Computed values

cubic ZrO2 (Fm-3m) by r2SCAN meta-GGA => ΔH_f -3.69 eV per atom; vs experiment: ZrO2 (baddeleyite, P21/c): formation enthalpy = -1100.6 kJ/mol
kesterite ZnAg2SiSe4 by r2SCAN meta-GGA => ΔH_f -0.47 eV per atom
Sn0.125Cd0.875S (P63mc), randomly mixed alloy by r2SCAN+rVV10 (remark: The cell didn't keep the structure that is given, since its atoms moved up to 1.8 Å from their sites, so its values are those of a distorted form) => ΔH_f -0.70 eV per atom
SrY0.5In1.5O4 (Pnma), randomly mixed alloy by r2SCAN meta-GGA => ΔH_f -2.58 eV per atom
InSb0.756As0.244 (F-43m), randomly mixed alloy by r2SCAN+rVV10 => ΔH_f -0.23 eV per atom
LuNi0.25V0.75O3 (Pnma), randomly mixed alloy by r2SCAN+U => ΔH_f -3.12 eV per atom
tantalum gallium carbide Ta2GaC (R3m) by r2SCAN meta-GGA => ΔH_f -0.58 eV per atom
ScInGe2O7 (C2/m), randomly mixed alloy by r2SCAN meta-GGA => ΔH_f -2.30 eV per atom
Mg0.667Ni0.333Ta2O6 (P42/mnm), randomly mixed alloy by r2SCAN+U => ΔH_f -3.09 eV per atom
MnPd0.25Ir0.75 (P4/mmm), randomly mixed alloy by r2SCAN meta-GGA => ΔH_f -0.45 eV per atom
Ca0.125Sr0.875V3O7 (Pnma), randomly mixed alloy by r2SCAN+U => ΔH_f -2.71 eV per atom
strontium niobium oxide Sr3Nb2O7 (I4/mmm) by r2SCAN meta-GGA => ΔH_f -3.07 eV per atom
silver chromium fluoride Ag3CrF7 (Cm) by r2SCAN meta-GGA => ΔH_f -1.92 eV per atom
BN0.077As0.923 (F-43m), randomly mixed alloy by r2SCAN meta-GGA => ΔH_f -0.07 eV per atom
YZn0.267Mg0.733 (Pm-3m), randomly mixed alloy by r2SCAN meta-GGA => ΔH_f -0.17 eV per atom
SnSb0.767Te0.233 (Fm-3m), randomly mixed alloy by r2SCAN+rVV10 (remark: The cell didn't keep the structure that is given, since the atoms of one kind of site moved 0.16 Å together and it was strained by 5%, so its values are those of a distorted form) => ΔH_f -0.06 eV per atom
ZrRh0.25Co0.75P (Pnma), random alloy by r2SCAN meta-GGA => ΔH_f -1.19 eV per atom
AgInTe1.8S0.2 (I-42d), random alloy by r2SCAN+rVV10 => ΔH_f -0.34 eV per atom
La2Cu0.5Pd0.5O4 (I4/mmm), randomly mixed alloy by r2SCAN meta-GGA => ΔH_f -2.85 eV per atom
Mg2K2Si2O7 (P-31m) by r2SCAN meta-GGA => ΔH_f -2.82 eV per atom
BeSiAsP (I212121) by r2SCAN meta-GGA => ΔH_f -0.37 eV per atom
cerium ruthenium boride CeRu3B2 (P6/mmm) by r2SCAN meta-GGA => ΔH_f -0.54 eV per atom
ordered ZnSe0.875S0.125 (F-43m) by r2SCAN meta-GGA => ΔH_f -0.86 eV per atom
ordered LiTa0.75Nb0.25O3 (R3) by r2SCAN meta-GGA => ΔH_f -2.91 eV per atom